According to r2SCAN+rVV10 with independent particles and HSE06's gap, where absorption reaches 1 per μm, Li5TiP3 (C2/m) (remark: by direct transitions alone, 0.33 eV above the indirect gap) has a photon energy at which the absorption coefficient reaches 1 μm⁻¹ of 1.58 eV.